Calculated properties

[r2SCAN] FeRhSn4 intermetallic (I422): ΔH_f = -0.07 eV atom⁻¹
[r2SCAN+rVV10] Cs6Cd2O5 (Cm): E above hull = 28 meV/atom, crystal binding energy relative to isolated atoms = 2.92 eV atom⁻¹, mass per unit volume = 5.24 g/cm^3
[r2SCAN] lanthanum tantalum oxide (LaTa2O6) (C2/m): per-atom electron population of the occupied La(5d) states = 1.0, occupied La 5d band center relative to the Fermi level = -6.17 eV, per-atom electron population of the occupied La(4f) states = 0.2, occupied La 4f band center relative to the Fermi level = -4.98 eV, per-atom electron population of the occupied Ta(5d) states = 2.5, occupied Ta 5d band center relative to the Fermi level = -6.53 eV
[r2SCAN] Sr2Au3 (Cmcm): L* = 73, CIELAB a* (+ red, − green) = 1, CIELAB b* (+ yellow, − blue) = 6, C*_ab = 6
[r2SCAN+rVV10] cobalt niobium sulfide (Co2NbS3) (P21/m): nearest-neighbour bond length d(Co–S) = 2.27 Å, nearest-neighbour bond length d(Nb–S) = 2.38 Å
[r2SCAN+rVV10] C4H12N14O2 (P21/c): bulk modulus divided by modulus of rigidity = 2.85, longitudinal acoustic velocity = 4.14 km s⁻¹, transverse sound velocity = 2.03 km s⁻¹, mean sound speed = 2.28 km s⁻¹, Debye temperature = 330 K, minimum phonon thermal conductivity = 1.1 W m-1 K-1
[r2SCAN+rVV10] K2MgS2 (Ibam): hole effective mass along [001] = 1.3 m0, hole effective mass along the b axis = 2.5 m0, a-axis hole effective mass = 15 m0
[HSE06] La3RhGe2 (Pnma): computed energy gap = 0.00 eV
[r2SCAN] Nb5Ru6Sb (Immm): average Bader volume of Nb = 13.4 Å³, average Bader volume of Ru = 17.8 Å³, average Bader volume of Sb = 16.4 Å³
[r2SCAN] Li4PuO5 (I4/m): atomic volume = 9.7 A^3/atom
[r2SCAN+U] CsK2Fe3(P2O7)2Cl (P-1): ΔH_f = -2.34 eV atom⁻¹
[r2SCAN] sodium bismuth oxide (Na2Bi4O7) (C2/c): mean Bader charge on sodium atoms = 0.88 e, mean Bader charge on bismuth atoms = 1.76 e, mean Bader charge on oxygen atoms = -1.26 e